Mo(110), with half a layer of O in threefold hollows (2×1), surface Mo atom (bonded to O and 10 Mo, and to O of the adsorbate; 1.1 Å below the adsorbate-free surface's top heavy atom) beside the adsorbed product of the step MeOH → OMe* + H* (MeOH dissociates at a bond to H), coverage 0.89 per nm² | r²SCAN on r²SCAN+rVV10 geometries (remark: the product may have lower forms) | net Bader charge of the molybdenum atom in the ground state: 0.62 e | Mo Bader charge (core-hole state, incl. hole charge): 0.17 e